| crystal | space group | system | method | result |
|---|---|---|---|---|
| NaNi<sub>2</sub>S<sub>2</sub> | P-3m1, #164 | (10-11) surface | BEEF-vdW, on RPBE's structures | adsorption energy of Cl by BEEF-vdW -0.78 eV |
| NiCuSb2 | P-3m1 | (0001) surface, slab: large | BEEF-vdW, on RPBE's structures | adsorption energy of Cl by BEEF-vdW -1.34 eV; adsorption energy of OH by BEEF-vdW -0.29 eV; adsorption energy of Cl less that of OH by BEEF-vdW -1.05 eV |
| Ti2NbC2 | C2/c | (10-1) surface | BEEF-vdW, on RPBE's structures | adsorption energy of Cl by BEEF-vdW -2.83 eV |